With HSE06 on r²SCAN geometries, we obtain for an O atom (bonded to 1 In and 2 Zn; 3.70 Å from the defect) at interstitial H (charge +1; as a hydroxyl; nearest metals Zn at 2.3 Å, Zn at 2.4 Å, Zn at 2.5 Å, Zn at 2.5 Å and Zn at 2.8 Å) in amorphous In-Zn oxide (In:Zn = 1:5) (remark: such values missed their lab check; a learned potential made the glass) a nuclear quadrupole coupling constant C_Q of ¹⁷O of 3.41 MHz.

Calculations on an O atom (bonded to 1 In and 2 Ga; 2.76 Å from the defect) at an O vacancy holding one H (charge +1; as H on metal; the missing O was bonded to 2 Ga and 1 Zn; nearest metals Ga at 1.7 Å, Zn at 2.2 Å, Ga at 2.2 Å, Zn at 2.8 Å and Ga at 3.2 Å) in a-In–Ga–Zn–O with cation ratio In:Ga:Zn = 2:3:1 with DFT (r2SCAN) (remark: such values missed their lab check; a learned potential made the glass; includes a lasting rearrangement of the glass) yield a nuclear quadrupole coupling constant C_Q of ¹⁷O of 4.87 MHz and an EFG asymmetry parameter η of 0.24.

With DFT (r2SCAN), we obtain for an O atom (bonded to 2 Ga and 1 Zn at 1.88 to 1.95 Å) in gallium zinc oxide (amorphous, 1 Ga per 2 Zn) (defect-free, quenched sample 5) (remark: such values missed their lab check; a learned potential made the glass) a nuclear quadrupole coupling constant C_Q of ¹⁷O of 4.90 MHz and an EFG asymmetry parameter η of 0.36.

With LAK on r²SCAN geometries, we obtain for an O atom (neighbours Ga at 1.88 Å (which has 5 O), In at 2.04 Å (5 O), In at 2.18 Å (4 O); 3.87 Å from the defect) at an O vacancy with one H 3.1 Å away (charge -1; as H on metal; the missing O was bonded to 1 In, 1 Ga and 2 Zn; the metals nearest to the vacant site are In at 1.7 Å, In at 2.1 Å, Zn at 2.2 Å, Ga at 2.7 Å and Zn at 3.2 Å) in a-In–Ga–Zn–O with cation ratio In:Ga:Zn = 1:1:2 (remark: such values missed their lab check; a learned potential made the glass; metals trap two of the electrons, and in HSE06 such forms are almost never as stable as charge +1; includes a lasting rearrangement of the glass) a nuclear quadrupole coupling constant C_Q of ¹⁷O of 3.14 MHz and an EFG asymmetry parameter η of 0.61.

Calculations on an O atom (bonded to 1 In, 1 Ga and 1 Zn; 2.75 Å from the defect) at an O vacancy holding one H (charge +1; as H on metal; the missing O was bonded to 1 In and 2 Ga; nearest metals Ga at 1.8 Å, In at 2.3 Å, Zn at 2.8 Å, Zn at 2.8 Å and Zn at 3.1 Å) in a-In–Ga–Zn–O with cation ratio In:Ga:Zn = 1:2:1 with LAK on r²SCAN geometries (remark: such values missed their lab check; a learned potential made the glass) yield a nuclear quadrupole coupling constant C_Q of ¹⁷O of 4.90 MHz.

Calculations on an O atom (bonded to 1 In, 1 Ga and 1 Zn; 3.52 Å from the defect) at interstitial H (charge +1; as a hydroxyl; nearest metals Ga at 2.4 Å, Zn at 2.5 Å, In at 2.9 Å, Zn at 3.0 Å and Ga at 3.3 Å) in amorphous InGaZnO4 generated with a cooling rate of 3 K/ps with HSE06 on r²SCAN geometries (remark: such values missed their lab check; a learned potential made the glass) yield a nuclear quadrupole coupling constant C_Q of ¹⁷O of 5.26 MHz.

With DFT (r2SCAN), we obtain for an O atom (bonded to 3 In; 3.73 Å from the defect) at an O vacancy holding one H (charge -1; as H on metal; the missing O was bonded to 3 In and 1 Zn; nearest metals In at 2.0 Å, In at 2.0 Å, Zn at 2.3 Å, In at 2.5 Å and In at 3.7 Å) in a-In–Ga–Zn–O with cation ratio In:Ga:Zn = 5:1:3 (remark: such values missed their lab check; a learned potential made the glass; it may ionize in a larger cell; metals trap two of the electrons, and in HSE06 such forms are almost never as stable as charge +1) a nuclear quadrupole coupling constant C_Q of ¹⁷O of 6.16 MHz and an EFG asymmetry parameter η of 0.41.

With HSE06 on r²SCAN geometries, we obtain for an O atom (bonded to 3 Ga at 1.88 to 1.93 Å) in indium gallium oxide (amorphous, 1 In per 5 Ga) (defect-free, quenched sample 5) (remark: such values missed their lab check; a learned potential made the glass) a nuclear quadrupole coupling constant C_Q of ¹⁷O of 6.96 MHz.

Calculations on an O atom (bonded to 2 In and 2 Zn; 3.47 Å from the defect) at interstitial H (charge -1; as a hydroxyl; nearest metals Zn at 2.5 Å, Ga at 2.5 Å, Zn at 2.5 Å, Ga at 2.7 Å and Zn at 3.0 Å) in a-In–Ga–Zn–O with cation ratio In:Ga:Zn = 1:3:6 with HSE06 on r²SCAN geometries (remark: such values missed their lab check; a learned potential made the glass; metals trap two of the electrons, and in HSE06 such forms are almost never as stable as charge +1; includes a lasting rearrangement of the glass) yield a nuclear quadrupole coupling constant C_Q of ¹⁷O of -2.86 MHz.

Calculations on an O atom (bonded to 3 Ga; 2.95 Å from the defect) at interstitial H (charge +1; as a hydroxyl; nearest metals Ga at 2.4 Å, Ga at 2.4 Å, Ga at 2.6 Å, Ga at 2.7 Å and Ga at 3.4 Å) in amorphous-phase Ga2O3 with DFT (r2SCAN) (remark: such values missed their lab check; a learned potential made the glass) yield a nuclear quadrupole coupling constant C_Q of ¹⁷O of 6.22 MHz and an EFG asymmetry parameter η of 0.30.

Calculations on an O atom (bonded to 1 Ga and 2 Zn; 2.86 Å from the defect) at an O vacancy (charge +2; the missing O was bonded to 1 Ga and 3 Zn; nearest metals Zn at 2.3 Å, Zn at 2.4 Å, Zn at 2.6 Å, Ga at 3.0 Å and Zn at 3.4 Å) in a-In–Ga–Zn–O with cation ratio In:Ga:Zn = 2:1:3 with DFT (r2SCAN) (remark: such values missed their lab check; a learned potential made the glass) yield a nuclear quadrupole coupling constant C_Q of ¹⁷O of 3.52 MHz and an EFG asymmetry parameter η of 0.78.

Calculations on an O atom (bonded to 3 In; 3.56 Å from the defect) at interstitial H (charge -1; as H on metal; nearest metals Zn at 1.7 Å, In at 2.0 Å, Zn at 2.5 Å, In at 3.1 Å and In at 3.3 Å) in amorphous In-Zn oxide (In:Zn = 2:1) with HSE06 on r²SCAN geometries (remark: such values missed their lab check; a learned potential made the glass; usually not the lowest form at this charge; includes a lasting rearrangement of the glass) yield a nuclear quadrupole coupling constant C_Q of ¹⁷O of 5.02 MHz.

Calculations on an O atom (bonded to 4 In; 3.05 Å from the defect) at an O vacancy (charge +2; the missing O was bonded to 1 In and 3 Ga; nearest metals Ga at 1.8 Å, Ga at 2.3 Å, In at 2.8 Å, Ga at 3.2 Å and Ga at 3.5 Å) in amorphous In-Ga oxide (In:Ga = 1:2) with DFT (r2SCAN) (remark: such values missed their lab check; a learned potential made the glass) yield a nuclear quadrupole coupling constant C_Q of ¹⁷O of 4.12 MHz and an EFG asymmetry parameter η of 0.07.

Calculations on an O atom (bonded to 4 In at 2.11 to 2.46 Å) in indium zinc oxide (amorphous, 5 In per 1 Zn) (defect-free, quenched sample 4) with DFT (r2SCAN) (remark: such values missed their lab check; a learned potential made the glass) yield a nuclear quadrupole coupling constant C_Q of ¹⁷O of 3.41 MHz and an EFG asymmetry parameter η of 0.38.

Calculations on an O atom (bonded to 1 In and 2 Zn at 1.91 to 2.09 Å) in a-In–Ga–Zn–O with cation ratio In:Ga:Zn = 3:1:1 (defect-free, quenched sample 8) with HSE06 on r²SCAN geometries (remark: such values missed their lab check; a learned potential made the glass) yield a nuclear quadrupole coupling constant C_Q of ¹⁷O of 5.09 MHz.

Calculations on an O atom (bonded to 2 In and 1 Ga; 2.93 Å from the defect) at an O vacancy (charge 0; the missing O was bonded to 2 Ga and 1 Zn; nearest metals Ga at 1.6 Å, Zn at 1.7 Å, Ga at 2.2 Å, Ga at 2.6 Å and In at 3.3 Å) in a-In–Ga–Zn–O with cation ratio In:Ga:Zn = 1:4:1 with DFT (r2SCAN) (remark: such values missed their lab check; a learned potential made the glass) yield a nuclear quadrupole coupling constant C_Q of ¹⁷O of 6.07 MHz and an EFG asymmetry parameter η of 0.12.

With LAK on r²SCAN geometries, we obtain for an O atom (bonded to 3 Ga; 2.77 Å from the defect) at an O vacancy holding one H (charge -1; as H on metal; the missing O was bonded to 3 Ga and 1 Zn; nearest metals Ga at 1.6 Å, Ga at 1.7 Å, Ga at 2.3 Å, Zn at 2.6 Å and Ga at 3.4 Å) in gallium zinc oxide (amorphous, 5 Ga per 1 Zn) (remark: such values missed their lab check; a learned potential made the glass; metals trap two of the electrons) a nuclear quadrupole coupling constant C_Q of ¹⁷O of 5.79 MHz.

With LAK on r²SCAN geometries, we obtain for an O atom (bonded to 1 Ga and 2 Zn; 3.11 Å from the defect) at an O vacancy holding one H (charge -1; as H on metal; the missing O was bonded to 2 Ga and 1 Zn; nearest metals Ga at 1.8 Å, Ga at 1.8 Å, Zn at 2.4 Å, Zn at 3.0 Å and Zn at 3.3 Å) in gallium zinc oxide (amorphous, 1 Ga per 1 Zn) (remark: such values missed their lab check; a learned potential made the glass; metals trap two of the electrons) a nuclear quadrupole coupling constant C_Q of ¹⁷O of 3.74 MHz.

Calculations on an O atom (bonded to 1 In and 3 Zn; 3.89 Å from the defect) at interstitial H (charge +1; as a hydroxyl; nearest metals Zn at 2.2 Å, Zn at 2.3 Å, Zn at 2.5 Å, Zn at 2.7 Å and Zn at 2.7 Å) in amorphous In-Zn oxide (In:Zn = 1:3) with HSE06 on r²SCAN geometries (remark: such values missed their lab check; a learned potential made the glass) yield a nuclear quadrupole coupling constant C_Q of ¹⁷O of -2.19 MHz.

Calculations on an O atom (bonded to 3 In; 3.55 Å from the defect) at an O vacancy (charge +2; the missing O was bonded to 3 In and 1 Ga; nearest metals In at 2.3 Å, Ga at 2.4 Å, In at 2.5 Å, In at 3.2 Å and Ga at 3.5 Å) in indium gallium oxide (amorphous, 2 In per 1 Ga) with DFT (r2SCAN) (remark: such values missed their lab check; a learned potential made the glass) yield a nuclear quadrupole coupling constant C_Q of ¹⁷O of 5.48 MHz and an EFG asymmetry parameter η of 0.60.

Calculations on an O atom (bonded to 4 Zn; 3.39 Å from the defect) at an O vacancy (charge +2; the missing O was bonded to 1 Ga and 3 Zn; nearest metals Zn at 1.8 Å, Zn at 2.1 Å, Zn at 2.3 Å, Ga at 2.5 Å and Zn at 3.2 Å) in gallium zinc oxide (amorphous, 1 Ga per 5 Zn) with DFT (r2SCAN) (remark: such values missed their lab check; a learned potential made the glass) yield a nuclear quadrupole coupling constant C_Q of ¹⁷O of 1.53 MHz and an EFG asymmetry parameter η of 0.32.

Calculations on an O atom (bonded to 2 In and 2 Zn; 2.83 Å from the defect) at an O vacancy holding one H (charge -1; as H on metal; the missing O was bonded to 4 Zn; nearest metals Zn at 1.6 Å, Zn at 1.6 Å, Zn at 1.8 Å, Zn at 2.1 Å and Zn at 3.3 Å) in indium zinc oxide (amorphous, 1 In per 2 Zn) with LAK on r²SCAN geometries (remark: such values missed their lab check; a learned potential made the glass; it may ionize in a larger cell; metals trap two of the electrons, and in HSE06 such forms are almost never as stable as charge +1) yield a nuclear quadrupole coupling constant C_Q of ¹⁷O of 2.49 MHz.

Calculations on an O atom (bonded to 3 In and 1 Zn at 2.09 to 2.39 Å) in amorphous In-Ga-Zn oxide (In:Ga:Zn = 3:2:1) (defect-free, quenched sample 6) with DFT (r2SCAN) (remark: such values missed their lab check; a learned potential made the glass; the sign means little, as η is near 1) yield a nuclear quadrupole coupling constant C_Q of ¹⁷O of -2.53 MHz and an EFG asymmetry parameter η of 0.96.

With DFT (r2SCAN), we obtain for an O atom (bonded to 2 In and 2 Zn; 3.07 Å from the defect) at interstitial H (charge -1; as a hydroxyl; nearest metals Zn at 2.5 Å, Zn at 2.7 Å, In at 2.8 Å, In at 2.8 Å and In at 3.0 Å) in indium zinc oxide (amorphous, 1 In per 1 Zn) (remark: such values missed their lab check; a learned potential made the glass; it may ionize in a larger cell; metals trap two of the electrons, and in HSE06 such forms are almost never as stable as charge +1) a nuclear quadrupole coupling constant C_Q of ¹⁷O of -2.10 MHz and an EFG asymmetry parameter η of 0.73.

Calculations on an O atom (bonded to 1 In and 2 Zn; 3.85 Å from the defect) at an O vacancy (charge 0; the missing O was bonded to 3 In and 1 Zn; nearest metals Zn at 1.5 Å, In at 2.1 Å, In at 2.1 Å, In at 2.6 Å and In at 3.5 Å) in a-In–Ga–Zn–O with cation ratio In:Ga:Zn = 2:1:1 with LAK on r²SCAN geometries (remark: such values missed their lab check; a learned potential made the glass; it may ionize in a larger cell) yield a nuclear quadrupole coupling constant C_Q of ¹⁷O of 2.94 MHz.

Calculations on an O atom (bonded to 5 In; to 3 In without the defect; 2.55 Å from the defect) at an O vacancy with one H 2.4 Å away (charge -1; as H on metal; the missing O was bonded to 1 In and 2 Zn; the metals nearest to the vacant site are Zn at 1.5 Å, Zn at 1.6 Å, In at 2.4 Å, Zn at 2.8 Å and Zn at 2.9 Å) in a-In–Ga–Zn–O with cation ratio In:Ga:Zn = 5:1:6 with HSE06 on r²SCAN geometries (remark: such values missed their lab check; a learned potential made the glass; it may ionize in a larger cell; metals trap two of the electrons, and in HSE06 such forms are almost never as stable as charge +1) yield a nuclear quadrupole coupling constant C_Q of ¹⁷O of 1.57 MHz.

Calculations on an O atom (bonded to 3 In and 1 Ga; 3.92 Å from the defect) at interstitial H (charge -1; as a hydroxyl; nearest metals Ga at 2.3 Å, Ga at 2.4 Å, In at 2.8 Å, In at 3.0 Å and In at 3.1 Å) in amorphous In-Ga oxide (In:Ga = 3:1) with DFT (r2SCAN) (remark: such values missed their lab check; a learned potential made the glass; it may ionize in a larger cell; metals trap two of the electrons, and in HSE06 such forms are almost never as stable as charge +1) yield a nuclear quadrupole coupling constant C_Q of ¹⁷O of 1.80 MHz and an EFG asymmetry parameter η of 0.64.

Calculations on an O atom (bonded to 1 In and 3 Zn at 1.97 to 2.14 Å) in amorphous In-Ga-Zn oxide (In:Ga:Zn = 2:1:2) (defect-free, quenched sample 6) with DFT (r2SCAN) (remark: such values missed their lab check; a learned potential made the glass; the sign means little, as η is near 1) yield a nuclear quadrupole coupling constant C_Q of ¹⁷O of 1.73 MHz and an EFG asymmetry parameter η of 0.91.

Calculations on an O atom (bonded to 2 In and 2 Zn; 2.92 Å from the defect) at interstitial H (charge -1; as H on metal; nearest metals Zn at 1.6 Å, Zn at 1.7 Å, Ga at 3.0 Å, Ga at 3.1 Å and Zn at 3.6 Å) in amorphous In-Ga-Zn oxide (In:Ga:Zn = 1:1:4) with DFT (r2SCAN) (remark: such values missed their lab check; a learned potential made the glass; usually not the lowest form at this charge) yield a nuclear quadrupole coupling constant C_Q of ¹⁷O of -1.92 MHz and an EFG asymmetry parameter η of 0.39.